{"formula": "Rb2TlFeCl6", "sg": "R-3m", "xc": "r²SCAN+U+rVV10", "effective hole mass parallel to the ab plane [m0]": 0.81, "effective mass of holes in the c direction [m0]": 0.40}
{"formula": "Sc3AuN", "sg": "Pm-3m", "xc": "r2SCAN", "NN Sc–N separation [Å]": 2.19, "NN Sc–Au separation [Å]": 3.10}
{"formula": "Sn3Co2Zr3", "sg": "Cmcm", "xc": "r2SCAN", "density of states at the Fermi level [per eV per atom]": 0.77}
{"formula": "Zr4MgSc3", "sg": "P-1", "xc": "r2SCAN", "CIELAB lightness L*": 80, "CIELAB a* (+ red, − green)": -1, "CIE b*": 2, "colour coordinate C* (CIELAB)": 2}
{"formula": "Y4Sc3", "sg": "C2/m", "xc": "r2SCAN", "net magnetization [μB per atom]": 0.00}
{"formula": "K5Tl3O", "sg": "Cmcm", "xc": "r²SCAN shifted to the HSE06 gap + spin-orbit coupling", "n (E ∥ a, λ = 589 nm)": 2.81, "nb(589 nm)": 2.85, "c-axis refractive index at 589 nm": 2.66}
{"formula": "RbMoS2O8", "sg": "P-3", "xc": "r²SCAN+U", "electron effective mass m* [m0]": 8.80}
{"formula": "Cr3SiB4", "sg": "Pmmm", "xc": "r²SCAN + spin-orbit coupling", "magnetic anisotropy constant K [MJ/m³]": 0.048, "magneto-crystalline anisotropy energy E_MCA [meV per magnetic atom]": 0.020}